Simulation summary

P6/mmm HfB2(0001) on P-3m1 Pr2O2Se(0001) | r2SCAN+rVV10 (remark: this method failed a lab check: work of separation) | interface separation energy: 2.30 J/m^2
cubic beryllium sulfide (110) on top of silica(100) [P4$_1$2$_1$2] | r2SCAN+rVV10 | shortest interatomic distance across the interface: 1.49 Å
a-HfSiO$_4$ covered by crystalline Ti$_3$AlN$_4$, with 4.5 interfacial O atoms per nm² | r²SCAN (remark: a learned potential made the glass) | metal work function after separation from the dielectric: 5.662 eV
Hf$_3$Si$_2$ in contact with β-Ga$_2$O$_3$(001) | r²SCAN | areal energy density of the interface: -2.03 J/m^2
zinc selenide/ZnTe$_{0.125}$Se$_{0.875}$ heterostructure on ZnSe(001) | HSE06 + SOC | electron barrier from ZnSe into ZnTe0.125Se0.875: 0.019 eV | hole barrier from ZnSe into ZnTe0.125Se0.875: -0.272 eV | theoretical band gap E$_g$ of ZnSe: 2.323 eV | theoretical band gap E$_g$ of ZnTe0.125Se0.875: 2.071 eV
orthorhombic Ti$_9$Se$_2$(010) on top of cubic RuGe(100) | r2SCAN+rVV10 | shortest interatomic distance across the interface: 2.37 Å | interface dipole Δ: -0.66 eV
α-FeSi2 on 4H-SiC(000-1) | r²SCAN | areal energy density of the interface: 1.33 J/m^2
defect chalcopyrite zinc indium telluride (100) on top of loellingite iron diarsenide (101) | r2SCAN+rVV10 | interface separation energy: 0.77 J/m^2 | shortest interatomic distance across the interface: 2.44 Å | interface dipole Δ: 0.26 eV
Pbam Bi2Al4O9(010) on F-43m AlP(110) | r2SCAN+rVV10 | interface separation energy: 0.79 J/m^2 | shortest interatomic distance across the interface: 1.77 Å | interface dipole Δ: -1.27 eV
cubic copper(I) iodide (110) covered by tetragonal cadmium tin phosphide (110) | r2SCAN+rVV10 (remark: not checked against measurements) | hole barrier from CdSnP$_2$ into CuI: -0.64 eV | electron barrier from CuI into CdSnP$_2$: -1.34 eV
orthorhombic Sr$_3$P$_4$(010) on top of trigonal hafnium diselenide (0001) | r2SCAN+rVV10 | interface separation energy: 0.49 J/m^2 | shortest interatomic distance across the interface: 2.99 Å | interface dipole Δ: -1.83 eV
V2AlC on AlN(0001) | r²SCAN | areal energy density of the interface: 2.85 J/m^2